TaZrC$_{2}$ (space group P4mm) (lattice parameters set to TiTaC$_{2}$ values) was studied in r2SCAN, where its mean distance to the nearest neighbour equals 2.166 Å and its mean distance from the Zr site to its 6 nearest neighbours equals 2.214 Å.

Within HSE06, NaSr2O6I (space group R-3) is found to have a calculated smallest direct gap of 4.819 eV.

Cu$_{5}$As (space group Cmmm) was studied in PBEsol, where its density of states within about 0.2 eV of the Fermi level equals 0.316 states/eV per atom, its shear modulus (Hill average) equals 46.13 GPa, its Young's modulus (Hill average) equals 125.6 GPa, its Poisson's ratio (Hill average) equals 0.361, its longitudinal speed of sound in a polycrystal equals 4.860 km/s and its transverse speed of sound in a polycrystal equals 2.266 km/s.

BiLaSr$_{2}$O$_{6}$ (space group R$\bar{3}$) was studied in r2SCAN, where its hole mass (harmonic mean over directions) equals 1.654 m_e.

Sb$_{4}$AlNAs$_{4}$ (space group I$\bar{4}$) was studied in LDA, where its lowest optical phonon at the zone centre (negative if imaginary) equals 52.55 cm⁻¹.

Within HSE06+D3(BJ), ordered SnSe$_{0.75}$S$_{1.25}$ (space group Cm) is found to have a volume of 22.9 Å³ per atom.

Within HSE06, Zn4Te3Se (space group Cm) is found to have a longitudinal speed of sound in a polycrystal of 3.114 km/s, a transverse speed of sound in a polycrystal of 1.443 km/s and an elastic Debye temperature of 151.5 K.

RbLiCaSe₂ (space group I-4m2, #119) was studied in TASK, where its mean electron effective mass equals 0.78 electron masses.